Computed values

compound  experimental value  method  remark  enthalpy of formation [eV/atom]
post-perovskite magnesium metagermanate  MgGeO3 (phase not stated): formation enthalpy -1208.3 kJ/mol (298 K)  DFT-LDA  doubtful: it includes the strain energy of another functional's geometry  -2.39